DFT results

According to SevenNet-0 (machine-learned potential), Li₂ScBO₄ (I4̄) has a formation energy of -2.61 eV atom⁻¹.